DFT results

[RPBE at r2SCAN's lattice] cubic ZnS, hydrogen–silver complex (Hᵢ–Ag_{Zn}), q = 0, C3v: bond length H-S (at the defect, 64-site cell, one k-point) = 1.376 Å